First-principles data

compound	space group	theory	magnetic moment per atom [μ_B/atom]
TaNi<sub>2</sub>Pd	#139	r2SCAN	0.0
YTh<sub>2</sub>GeSi<sub>4</sub>	#38	HSE06	0.0
(NO2)PF6	Cmmm	HSE06+D3	0.0
CaAs	#189	r2SCANh	0.0
Ca2SnSe3	C2/c	r2SCAN	0.0
LaPd<sub>3</sub>Al<sub>2</sub>	#191	r2SCAN	0.0
Mg<sub>2</sub>InSbN<sub>4</sub>	#31	r2SCAN	0.0
Ga2ZrSe4	P3m1	HSE06	0.0
Be5TeS4	P21	HSE06	0.0
CdTe<sub>3</sub>	#164	r2SCAN+rVV10	0.0
Ca<sub>2</sub>Ag<sub>5</sub>Bi<sub>5</sub>Ge<sub>5</sub>(OH)Se<sub>16</sub>F	#11	r2SCAN+rVV10	0.0
Lu<sub>5</sub>Bi<sub>3</sub>S<sub>12</sub>	#6	r2SCAN+rVV10	0.0